Calculated properties

Crystal  System  Functional  C 2p AO contribution to the ionized MO (vertical ionization) [%]  N 2p AO contribution to the ionized MO (vertical ionization) [%]  O 2p AO contribution to the ionized MO (vertical ionization) [%]  Al 3p AO contribution to the ionized MO (vertical ionization) [%]  √⟨r²⟩ of the orbital emptied upon vertical ionization [Å]
gaseous AlMe2(NCO)  name: (isocyanato)dimethylaluminium  ωB97M-V//ωB97X-D3(BJ)  57  20  11  4  2.3